First-principles data

We ran GGA-PBEsol on Ag3LiCd2 (P-3m1, no. 164) and found that its (ρλ)_ab is 9.679 10⁻¹⁶ Ω m² and its ρλ figure of merit for c-axis transport is 9.164 10⁻¹⁶ Ω m².